Computed values

Within HSE06, a (0 1 0)-oriented orthorhombic TiFeSi surface (Pnma) (3.9 Å film) is found to have a work function of 4.4 eV.
A (100) film of W5Mo4 (about 9 Å thick, with Ta for the outermost W) was studied in HSE06, where its work function equals 4.1 eV.
a (1 1 0)-oriented monoclinic Au5In surface (P2/m) (8.5 Å film) was studied in r2SCAN+D3(BJ)+SOC (remark: doubtful: the cells may differ in a second way, such as a distortion that only some of them made, so their differences needn't come from the stated change), where its work function equals 4.8 eV.
Within LDA, a (10-10) film of Ba2LaAg6 (about 7 Å thick ({11-20} on the underlying hexagonal axes), with Hg for the outermost Ag) is found to have a work function of 3.5 eV.
a (1 1 0)-oriented cubic MgZrZn2 surface (Fm-3m) (16.1 Å film) was studied in HSEsol, where its work function equals 4.4 eV.
Within HSE06, a (1 1 0)-oriented fluorite-type PtSn2 surface (Fm-3m) (11.4 Å film) is found to have a work function of 4.6 eV.
The (100) surface of Mg2Pd (I4/mcm) (6.3 Å film) was studied in r2SCAN+SOC, where its work function equals 3.4 eV.
a (0 1 0)-oriented monoclinic La3Rh2In3 surface (C2/m) (9.6 Å film) was studied in HSEsol, where its work function equals 3.5 eV.
a (1 0 0)-oriented tetragonal Nb6VPt surface (I4/mmm) (11.4 Å film) was studied in optB88-vdW, where its work function equals 4.1 eV.
A two-dimensional (2D) nanosheet of TaMo3S4Se4 was studied in MS-PBEl (remark: doubtful), where its work function equals 5.4 eV.
a (1 0 0)-oriented orthorhombic NiAgIn2 surface (Imm2) (8.8 Å film) was studied in LDA, where its work function equals 4.3 eV.
The (100) surface of Mn4RhCo3 (I4/mmm) (10.1 Å film) was studied in PBEsol, where its work function equals 4.7 eV.
The (010) surface of RuNi5 (Pmmn) (15.0 Å film) was studied in HSE06, where its work function equals 4.4 eV.
Within PBEsol, a (0 1 0)-oriented orthorhombic Ca6Pd5Ag surface (Cmmm) (7.4 Å film) is found to have a work function of 3.1 eV.
Within HSE06, a (1 1 0)-oriented cubic AuInSn surface (F-43m) (4.7 Å film) is found to have a work function of 4.3 eV.
Within PBEsol, a (11-20)-oriented film of Y3C2 (about 7 Å thick, with Sc for the outermost Y) is found to have a work function of 2.8 eV.